Computed values

* HfTaSnSe₆ (#156): LDA enthalpy of formation -0.8 eV per atom
* YAgOSe (R-3m): HSE06 enthalpy of formation -2.0 eV per atom
* MgMoCu₂ (#123): HSE06 (remark: doubtful: it includes the strain energy of another functional's geometry) enthalpy of formation 0.2 eV per atom
* ZnGa₃Al₄ (#44): HSE06 (remark: doubtful: it includes the strain energy of another functional's geometry) enthalpy of formation 0.1 eV per atom
* Zr₄SbC₂As (#187): HSE06 enthalpy of formation -1.1 eV per atom
* Ba₂Au₄ZnGaIn₂ (#21): MACE-MPA-0 (machine-learned potential) enthalpy of formation -0.5 eV per atom
* KSr2Ca3 (P4/mmm): HSE06 (remark: doubtful: it includes the strain energy of another functional's geometry) enthalpy of formation 0.1 eV per atom
* TiOsIn₂ (#216): SevenNet-l3i5 (machine-learned potential) enthalpy of formation 0.2 eV per atom
* Hf₂SnSSe₅ (#156): r²SCAN+D3(BJ) enthalpy of formation -1.2 eV per atom
* YAlSi (P-6m2): r2SCAN enthalpy of formation -0.7 eV per atom
* MgAgSn (#216): BEEF-vdW (remark: doubtful: it includes the strain energy of another functional's geometry) enthalpy of formation -0.1 eV per atom
* Sr₂AgGa (#38): BEEF-vdW (remark: doubtful: it relaxed to a cell whose proportions differ from the given one's by over 8%) enthalpy of formation -0.3 eV per atom
* NbIr (#65): RPA@r²SCAN (remark: doubtful: it includes the strain energy of another functional's geometry) enthalpy of formation -0.5 eV per atom
* Au2Hg2Sc2TeS5 (P1): vdW-DF-cx (remark: doubtful: it includes the strain energy of another functional's geometry) enthalpy of formation -0.8 eV per atom
* Cs₂SrCaBr₆ (#225): r2SCAN enthalpy of formation -2.4 eV per atom
* WTiC₂ (#38): MS-PBEl (remark: doubtful: it includes the strain energy of another functional's geometry) enthalpy of formation -0.1 eV per atom